First-principles data

crystal & symmetry & theory & density of states at the Fermi level [per eV per atom] \\
\hline
orthorhombic Sc3Se2S & Immm & DFT (r2SCAN) & 0.50 \\